First-principles data

r2SCAN predicts that an In atom (bonded to 6 O; 3.42 Å from the defect) at interstitial H (charge -1; as H on metal; nearest metals Zn at 1.8 Å, In at 2.0 Å, Zn at 2.1 Å, Ga at 3.1 Å and Ga at 3.4 Å) in amorphous InGaZnO4 (cooled at 3 K/ps) (remark: such values missed their lab check, which had only other elements; a learned potential made the glass; usually not the lowest form at this charge; includes a lasting rearrangement of the glass) has a C_Q(¹¹⁵In) of 102 MHz and a η (EFG) of 0.86. ωB97M-V//PBE0-D3(BJ) predicts that the gas-phase reaction Co(tBu-dad)2 → Co(tBu-dad) + tBu-dad (tBu-dad: 1,4-di-tert-butyl-1,4-diazabutadiene) (remark: not checked against measurements; spin-contaminated; a ground state's spin is unsure) has a bond dissociation enthalpy (BDE) at 298 K of 326.9 kJ/mol, a Gibbs free energy of reaction at 298 K and 1 bar of 261 kJ/mol, a Gibbs free energy of reaction at 500 K and 1 bar of 215 kJ/mol and a Gibbs free energy of reaction at 700 K and 1 bar of 169 kJ/mol. r2SCAN gives a Ga atom (bonded to 4 O; to 5 O without the defect; 2.41 Å from the defect) at an O vacancy (charge 0; the missing O was bonded to 2 In and 2 Ga; nearest metals In at 2.1 Å, In at 2.1 Å, Ga at 2.1 Å, Ga at 2.4 Å and In at 3.5 Å) in amorphous InGaZnO_x (In/Ga/Zn molar ratio 3/2/1) (remark: such values missed their lab check; a learned potential made the glass) a ⁷¹Ga quadrupole coupling constant (C_Q) of 27.8 MHz and a η (EFG) of 0.35. transition-state theory on RPBE with r2SCAN+rVV10's prefactor predicts that one adsorbed Au atom at a B-type step (triangular, {111}-like step face) on Au(111) (remark: the same calculation in r2SCAN+rVV10 missed its lab check on barriers; only a scale, as the barrier is under 3 kT) has a terrace site-to-site jump frequency per path at 250 °C of 1.6e+11 s⁻¹ and a terrace site-to-site jump frequency per path at 400 °C of 2.5e+11 s⁻¹. transition-state theory on r2SCAN+rVV10 gives the reaction N-AlMe2* + H → N-AlMe* + CH4 (ligand's removal by a hydrogen atom; following N-H* + AlMe3 → N-AlMe2* + CH4; the grafted Al is bonded to one N and one NH2 of the surface) on AlN(10-10) with adsorbed NH2 (one per top Al) and H (one per top N) (surface cell area 0.93 nm²) (remark: not checked against measurements) a log10 of the rate in s⁻¹ per unoccupied site for gas-phase reactant at 1 Torr crossing the barrier at 100 °C of -3.9, a log10 of the rate in s⁻¹ per unoccupied site for gas-phase reactant at 1 Torr crossing the barrier at 200 °C of -1.9, a log10 of the rate in s⁻¹ per unoccupied site for gas-phase reactant at 1 Torr crossing the barrier at 300 °C of -0.6, a log10 of the rate in s⁻¹ per unoccupied site for gas-phase reactant at 1 Torr crossing the barrier at 400 °C of 0.3, a log k (base 10, s⁻¹) referenced to the adsorbed state, T = 100 °C of 1.0 and a log k (base 10, s⁻¹) referenced to the adsorbed state, T = 200 °C of 3.7. r2SCAN-D4/SMD//B3LYP-D4 predicts that the silicon nitride wet-etch step in which H2O cleaves the Si-N bond of the model cluster Si(NH2)3-N(SiH3)2 in aqueous solution (3 additional explicit water molecules, pure water, associative mechanism) (remark: this method missed its lab check; probably overstates the barrier, as another protonated group would leave first; ωB97M-V's Si-N barriers are far below those from measured etch rates) has a ΔG‡(25 °C, largest rise from reactants or any earlier minimum, incl. off-path) of 86.3 kJ/mol and a log₁₀(k_TST/s⁻¹) per bond (pure H₂O, 25 °C) of -2.3. r2SCAN gives Al on Hf's site next to F on O's site in HfO2 in Pca21 (in its lowest form at each charge) (remark: not checked against measurements) a relaxation volume for q = -2, E_F at the VBM of -2.6 Å3, a relaxation volume (charge state -2, electron reservoir at the CBM) of -6.1 Å3, a gradient of formation energy against tensile biaxial strain, (001) plane, charge -2, p-type limit (E_F at VBM) of -11 meV/% and a first derivative of the defect formation energy with respect to tensile strain, [100] uniaxial stress, q = -2, Fermi level pinned at the top of the valence band of 32 meV/%. ωB97M-V//ωB97X-D3(BJ) gives the gas-phase ion-pair formation e⁻ + isoprene → CH3C(CH2)CCH2⁺ + H⁻ + e⁻ (parent molecule: 2-methyl-1,3-butadiene) (remark: not checked against measurements) a thermodynamic energy threshold E_thr at 0 K of 10.67 eV. a collision-limit estimate on PBE0-D3(BJ) gives the gas-phase reaction SnCl3(acac) → SnCl3 + acac (acac: acetylacetonato) (remark: not checked against measurements) a log10 of the upper limit to the high-pressure-limit rate constant (s⁻¹) at 200 °C of -11.6, a log10 of the upper limit to the high-pressure-limit rate constant (s⁻¹) at 300 °C of -6.0 and a log10 of the upper limit to the high-pressure-limit rate constant (s⁻¹) at 400 °C of -2.1. CCSD(T)//ωB97X-D3(BJ) predicts that the gas-phase dissociation tBuNHNH2 → CH3C(CH2)(CH3)NHNH2 + H (parent molecule: tert-butylhydrazine) (remark: not checked against measurements) has a bond strength (BDE, 0 K) of 4.31 eV. transition-state theory on r2SCAN+rVV10 gives the reaction [C2H3O2]* + MoF6 → F* + [C2H3O2]MoF5 at a full inhibitor layer of acetic acid (bound by AcOH + OH* → C2H3O2* + H2O; 3.4 per nm²), less one molecule per cell, on amorphous SiO2 with 4.1 OH/nm² (10 Pa gas pressure, 1.45 nm² cell) (remark: not checked against measurements; one patch of a glass that a learned potential made; the slab has a lower form; with estimated vibrations) an Arrhenius desorption energy E_des of the gaseous product, T = 400 °C of 0.90 eV, a log10 A (s⁻¹) for desorption of the gaseous product at 400 °C of 19.0 and a lg(k_des/s⁻¹) for gaseous product desorption, T = 400 °C of 12.3. transition-state theory with Eckart tunneling on PW6B95-D3(BJ)//ωB97X-D3(BJ) gives the gas-phase oxidative addition Ru(C2H5)Cp(CO) + CH3CH2I → Ru(C2H5)2CpI(CO) (remark: the same calculation in ωB97M-V missed its lab check on rates; may be far slower at low pressure; backside and radical paths weren't searched) a log10 of the bimolecular rate constant in cm³/(molecule·s) at 100 °C (high-pressure limit) of -28.9, a log10 of the bimolecular rate constant in cm³/(molecule·s) at 200 °C (high-pressure limit) of -26.1, a log10 of the bimolecular rate constant in cm³/(molecule·s) at 300 °C (high-pressure limit) of -24.2 and a log10 of the bimolecular rate constant in cm³/(molecule·s) at 400 °C (high-pressure limit) of -22.9. scalar-relativistic MP2 predicts that an isolated neutral Ar–Ta atom pair (lowest-energy state found, with respect to the isolated atoms) (remark: not checked against measurements; lacks spin-orbit coupling, which matters here) has an interaction energy at a separation of 1.6 Å of 12.92 eV, an interaction energy at a separation of 1.8 Å of 5.923 eV, an interaction energy at a separation of 2 Å of 2.631 eV, an interaction energy at a separation of 2.2 Å of 1.219 eV, an interaction energy at a separation of 2.4 Å of 0.635 eV and an interaction energy at a separation of 2.6 Å of 0.373 eV. PBE0-D3(BJ) on r2SCAN+rVV10 geometries predicts that the reaction Si-C + H2O → Si-OH + H-C of one molecule with one Si-C bond in non-crystalline SiC hydrogenated to 42 at.% H (cell formula Si40C44H60) (at a representative 1.88 Å Si–C bond, with the attacked Si coordinated by 4 C, and the leaving C by 2 H and 2 Si at 107°, 108° and 111° to that bond) (remark: not checked against measurements; the glass is a bond-switching model) has an insertion energy of the intact molecule from the gas phase to a site beside the bond in the empty glass of -0.38 eV. LAK on r2SCAN geometries gives an In atom (bonded to 6 O; 3.93 Å from the defect) at an O vacancy holding two H (charge 0; as two H on metals; the missing O was bonded to 1 In, 1 Ga and 1 Zn; nearest metals Zn at 1.9 Å, Ga at 1.9 Å, In at 2.3 Å, Zn at 3.4 Å and Zn at 3.5 Å) in amorphous InGaZnO_x (In/Ga/Zn molar ratio 5/1/6) (remark: such values missed their lab check, which had only other elements; a learned potential made the glass) a C_Q(¹¹⁵In) of 124 MHz. PW6B95-D3(BJ)//ωB97X-D3(BJ) predicts that an intermediate in the insertion reaction ZrF4 + SiCl2 → Zr(SiCl2F)F3 in the gas phase (on the singlet surface, new bonds made with the old ones still present) (remark: not checked against measurements) has an enthalpy relative to the separated reactants at 298 K of -97.4 kJ/mol. HSE06 on r2SCAN geometries predicts that an H atom (of a hydroxyl; nearest O at 0.996 and 1.78 Å; its O has In at 2.24 Å (which has 6 O), In at 2.26 Å (6 O), In at 2.27 Å (6 O)) at interstitial H (charge -1; as a hydroxyl; nearest metals In at 2.9 Å, In at 2.9 Å, In at 2.9 Å, In at 3.0 Å and In at 3.0 Å) in amorphous form of In2O3 (remark: such values missed their lab check, which had only other elements; a learned potential made the glass; it may ionize in a larger cell; metals trap two of the electrons, and in HSE06 such forms are almost never as stable as charge +1; includes a lasting rearrangement of the glass) has a ²H quadrupole coupling C_Q (eQV_zz/h) of 0.207 MHz and a η (EFG) of 0.01. scalar-relativistic r2SCAN gives an isolated neutral Ti–Ta atom pair (lowest state found, a positive value means Ta is the positive end of the dipole) a dipole moment with the atoms 0.3 Å apart of 1.97 D, a dipole moment with the atoms 0.35 Å apart of 2.33 D, a dipole moment with the atoms 0.4 Å apart of 1.65 D, a dipole moment with the atoms 0.45 Å apart of 0.39 D, a dipole moment with the atoms 0.5 Å apart of -1.06 D and a dipole moment with the atoms 0.6 Å apart of -2.06 D. RPBE//r2SCAN+rVV10 gives the reaction MoCp2H2 → C10H11Mo* + H* (by C-H scission, with the H going to the surface's N; MoCp2H2 = bis(cyclopentadienyl)dihydridomolybdenum) on bare TiN(100) (1.16 nm² cell) (remark: not checked against measurements) a reaction energy from the separated reactants to the adsorbed products of 1.56 eV. RPBE//r2SCAN+rVV10 predicts that the reaction Sn (adatom) + Si (top layer) → Sn (top layer) + Si (adatom) (an adatom's exchange into the top layer) on 2×1-reconstructed clean Si(001) surface at −3.0% biaxial in-plane strain (surface cell area 2.22 nm²) (remark: not checked against measurements) has a reaction energy, E(products) − E(reactants) of 0.66 eV and a reaction energy to the product, at the best site found of 0.32 eV. r2SCAN ΔSCF on r2SCAN+rVV10 geometries predicts that a surface Si atom (bonded to 3 Si, and to In of the adsorbate; 0.4 Å below the adsorbate-free surface's top heavy atom; one of 2 alike) beside reacted InCl3 (split into In (on Si) and 3 × Cl (on Si)) on bare Si(100) p(2×2) surface with tilted dimers (adsorbate coverage of 0.85 per nm²) (remark: its lab check passed, but had no case like this; other products may be lower) has a Si 2p3/2 core-level binding energy (CLBE, from the surface's pre-adsorption vacuum level, aligned to one measured peak) of 104.31 eV, a ΔE_B(Si 2p3/2) relative to the substrate line of 0.06 eV, an initial-state Si 2p3/2 chemical shift referenced to the substrate signal of 0.32 eV and a Si 2p3/2 core-level shift from the substrate line (final-state part only) of -0.26 eV. harmonic transition-state theory on r2SCAN+rVV10//rev-vdW-DF2 gives the reaction SiCl2F2* → SiClF2* + Cl* on Si/Ti-terminated C54-TiSi2(131) (axes a < b < c) (remark: the same calculation in rev-vdW-DF2 missed its lab check on barriers) a log10 k_f(200 °C) in s⁻¹ of 10.2, a log10 k_f(300 °C) in s⁻¹ of 10.6, a log10 k_f(400 °C) in s⁻¹ of 10.9, a log10 k_b (s⁻¹ per site, unit coverages) at 300 °C of -9.7 and a log₁₀ of the surface reaction probability per collision from the gas phase at 300 °C of -0.1. r2SCAN predicts that the V_Ni–B complex in nickel silicide (Ni3Si) in Pm-3m, no. 221 (B coordinated by 8 Ni and 4 Si) has a B vibrational energy ħω (lowest of three modes, frozen host lattice) of 31 meV, a second-lowest of the three local vibrational mode energies of B (host atoms fixed) of 31 meV and a vibrational quantum hν of B in a rigid host (stiffest of three modes) of 35 meV. RPBE//rev-vdW-DF2 predicts that CH3N(CH2)CH3 on Pt(111) (remark: the same calculation in rev-vdW-DF2 missed its lab check) has a reaction energy to form it from the gases CH4, NH3 and H2 of 3.31 eV.